DFT results

bare α-Al2O3(0001), reaction Al(acnac)* + Hacnac(g) → Al(acnac)2* + H* (on O) (acnac = 4-iminopent-2-en-2-olate) at a top Al atom (originally bonded to 3 O), 1.37 nm² cell by rev-vdW-DF2//r²SCAN+rVV10 (remark: not checked against measurements; a state may be metastable; crowded by its periodic images) → ΔE_rxn for the ligand-uptake step -2.34 eV
α-AlF3(01-12) decorated with a single added AlF3 unit, reaction Al(HCOO)* + F* + HCOOH(g) → Al(HCOO)2* + HF(g) at the added Al atom (originally bonded to 5 F), surface area of 1.92 nm² per cell by HSE06-D3(BJ)//r²SCAN+rVV10 (remark: not checked against measurements; a state may be metastable) → ΔE_rxn for the ligand-uptake step -0.83 eV
fluorinated (-111) surface of monoclinic HfO2 with 18.3 F atoms per nm², reaction Hf* + F* + HI(g) → HfI* + HF(g) at a top Hf atom (originally bonded to already come out onto the surface, 6.3 Å from its site, and has 6 F), for a reconstructed variant of the surface, lateral cell area 1.31 nm² by rev-vdW-DF2//r²SCAN+rVV10 (remark: not checked against measurements; the surface has many rebuilt forms, and lower ones may exist; the surface is metastable, as it has a lower form) → ΔE_rxn for the ligand-uptake step 0.47 eV
β-ZrF4(-111), reaction Zr(acac)2* + F* + Hacac(g) → Zr(acac)3* + HF(g) at a top Zr atom (originally bonded to 6 F), 1.80 nm² cell by rev-vdW-DF2//r²SCAN+rVV10 (remark: not checked against measurements) → ΔE_rxn for the ligand-uptake step 0.16 eV
fluorinated monoclinic ZrO2(-111), with 18.0 F per nm², reaction Zr(NMe2)3* + F* + Ga(NMe2)3(g) → Zr(NMe2)4* + GaF(NMe2)2(g) at a top Zr atom (originally bonded to already come out onto the surface, 6.4 Å from its site, and has 6 F), in a rebuilt form of the surface, 1.33 nm² cell by r²SCAN+rVV10 (remark: not checked against measurements; a state may be metastable; includes a rearrangement of the surface; the surface has many rebuilt forms, and lower ones may exist; the surface is metastable, as it has a lower form) → ΔE_rxn for the ligand-uptake step -0.08 eV
HfF4(100) with one added HfF4 unit, reaction HfCl3* + F* + HCl(g) → HfCl4* + HF(g) at the added Hf atom (originally bonded to 6 F), 1.52 nm² cell by ωB97M-V//r²SCAN+rVV10 (remark: not checked against measurements; a state may be metastable) → ΔE_rxn for the ligand-uptake step 0.36 eV